Computed values

At the SevenNet-0+D3(BJ) (machine-learned potential) level, PbGeCO6 (P2) shows a volume of 14.3 Å³/atom.

At the MACE-MPA-0 (machine-learned potential) level, tetragonal Na2Mn2PAs (P4mm) (remark: doubtful: it relaxed to a cell whose proportions differ from the given one's by over 8%) shows a bulk modulus of 33 GPa.

According to PBE, CaHBO3 (P21/c) (-2% biaxial strain in the (001) plane) has a theoretical bandgap of 5.02 eV.

According to PBE, rhombohedral SiGe (R-3m) has a volume of 22.0 Å³/atom.